Simulation summary

With r2SCAN+rVV10, we obtain for a 4-atom Mg cluster on Ru(0001), with a quarter layer of O in hcp hollows (2×2) (lowest flat-lying form) (remark: the slab's magnetism may be an artefact) a minimum Mg–Mg distance within the cluster of 2.94 Å, a shortest distance to a surface O atom of 1.95 Å, a Σq_Bader over the cluster atoms of 5.14 e, a μ_spin(cluster), Hirshfeld of 0.0 μ_B and a cluster adhesion energy referenced to the unrelaxed gas-phase cluster in its supported shape (positive means bound) of 9.74 eV.

With r2SCAN+rVV10, we obtain for a supported Mg6 cluster on low-cristobalite SiO2(101) covered with OSiMe3 at 2.4 groups/nm² and OH at 2.4 groups/nm² (lowest-energy 3D or upright configuration) (remark: may include a change of the surface itself; an atom lies within the surface) a minimum Mg–Mg distance within the cluster of 2.89 Å, a shortest distance to a surface O atom of 2.13 Å, a μ_spin(cluster), Hirshfeld of 0.2 μ_B and a cluster adhesion energy referenced to the unrelaxed gas-phase cluster in its supported shape (positive means bound) of 0.94 eV.

Calculations on a 6-atom Mg cluster on bare monoclinic HfO2(-111) (lowest heaped or upright form) with r2SCAN+rVV10 yield a minimum Mg–Mg distance within the cluster of 2.87 Å, a shortest distance to a surface O atom of 1.93 Å, a μ_spin(cluster), Hirshfeld of 0.3 μ_B and a cluster adhesion energy referenced to the unrelaxed gas-phase cluster in its supported shape (positive means bound) of 5.70 eV.